Fe5O2F8 (P21/c) / r2SCAN+U / V/N: 11.7 Å3/atom
Mg4Ag2Zn (R-3m) / DFT (r2SCAN) / average QTAIM charge of Mg: 1.48 e / average QTAIM charge of Ag: -2.35 e / average QTAIM charge of Zn: -1.21 e